Computed values

Q: What does DD-RSH-CAM give for Ar in an interstitial position (Arᵢ) in rhombohedral YOF (remark: a lower state may be missing; the carriers may be the host's own; a charge may not be stable; a further charge may be stable; this method missed its lab check)?
A: The highest stable charge state is 1 e and the minimum stable charge state is -2 e.

Q: What does r2SCAN+rVV10 give for the reaction Ga-O-H* + LaCp3 → Ga-O-La(C5H5)2* + CpH (next cycle's ligand exchange; following O-H* + GaMe3 → O-GaMe2* + CH4 and then O-GaMe2* + H2O → O-GaMe(OH)* + CH4 and then O-GaMe(OH)* + H2O → O-Ga(OH)2* + CH4; the grafted Ga is bonded to one O and one OH of the surface) on SiO₂(101) (α-cristobalite, 4.9 single silanols/nm²) (1.63 nm² cell) (remark: the reference surface relaxed to a lower form; the starting fragment isn't quite the equation's)?
A: The energy of the slab's highest occupied state with respect to vacuum prior to reaction is -7.75 eV, the lowest unoccupied eigenvalue of the slab prior to the step (E_vac = 0) is -1.67 eV and the change in the supercell dipole moment along the outward surface normal from the pre-reaction surface to the TS is 0.11 e Å.